Simulation summary

DFT (PBE) run on Pd3Ni5Si8 (Pm) finished: volume per atom = 13 Å^3/atom
DFT (PBEsol) run on Pb3SnTi2O9 (Cmmm) finished: formation energy per atom = -2.1 eV atom⁻¹
SevenNet-0 (machine-learned potential) run on InGa3Al2N6 (Cm, #8), (001) in-plane biaxial strain of +1.5% finished: strain energy per atom = 6.022 meV per atom, average in-plane stress (tensile positive) = 5.239 GPa
BLYP run on tetramanganese nitride (Pm-3m, #221) (remark: doubtful) finished: computed energy band gap = 0.0 eV
r2SCAN meta-GGA run on KSrCrO3 (Cmce, #64) finished: magnetic moment = 0.0 μ_B/atom
AM05 run on Zr10Al3Sb3 (P-62m, #189) finished: average DOS within approximately ±0.4 eV of the Fermi level = 0.641 states/eV per atom
r²SCAN+D3(BJ) run on MoSTe (R3m), -0.8% biaxial strain in the (0001) plane finished: strain energy per atom = 1.946 meV per atom, average in-plane stress (tensile positive) = -1.726 GPa
PBE+D3(BJ) run on alpha-platinum(IV) oxide (P-3m1, #164), +3.6% biaxial strain in (0001), no Poisson relaxation finished: static dielectric constant κ = 12